Calculated properties

We ran DFT (r2SCAN) on lanthanum technetium nickel silicide (LaTcNiSi₂) (I4̄m2) and found that its states at the Fermi level per eV per atom of its element (La 5d) is 0.98, its states at the Fermi level per eV per atom of its element (La 4f) is 0.093, its states at the Fermi level per eV per atom of its element (Tc 4d) is 0.98, its states at the Fermi level per eV per atom of its element (Ni 3d) is 0.32 and its states at the Fermi level per eV per atom of its element (Si 3p) is 0.33.